Simulation summary

ScAgSn2 (P4/mmm); DFT (r2SCAN); density: 7.50 g/cm³; energy relative to competing phases: 55 meV/atom; cohesive energy per atom: 3.67 eV atom⁻¹; DOS at the Fermi level: 0.44 per eV per atom
Pr-Zn compound PrZn11 (I41/amd); DFT (r2SCAN); density: 7.65 g/cm³; energy relative to competing phases: -3 meV/atom; DOS at the Fermi level: 0.23 per eV per atom [experimental value: density 7.35 g/cm³ (BaCd11 type, X-ray density, X-ray powder diffraction)]
LuPdAl (Imma); DFT (r2SCAN); density: 9.40 g/cm³; energy relative to competing phases: 58 meV/atom; cohesive energy per atom: 4.85 eV atom⁻¹; DOS at the Fermi level: 0.49 per eV per atom
PbSb2O6-type CaSb2O6; DFT (r2SCAN); density: 5.23 g/cm³; energy relative to competing phases: -78 meV/atom; cohesive energy per atom: 4.76 eV atom⁻¹
Sc-Co-Ru compound Sc3CoRu2 (Cmmm); DFT (r2SCAN); density: 6.81 g/cm³; energy relative to competing phases: 10 meV/atom; cohesive energy per atom: 5.38 eV atom⁻¹; DOS at the Fermi level: 0.49 per eV per atom
SrLa4Sn15C (P4/mmm), no spin; DFT (r2SCAN); density: 7.18 g/cm³; cohesive energy per atom: 3.90 eV atom⁻¹; DOS at the Fermi level: 0.393 per eV per atom
La-Ni-In compound La2Ni2In (Pbam); r2SCAN+rVV10; density: 7.54 g/cm³; energy relative to competing phases: -3 meV/atom; cohesive energy per atom: 4.63 eV atom⁻¹; DOS at the Fermi level: 0.60 per eV per atom
Bi3WO7 (bismuth tungsten oxide) (C2); DFT (r2SCAN); density: 9.41 g/cm³; energy relative to competing phases: 119 meV/atom; cohesive energy per atom: 4.74 eV atom⁻¹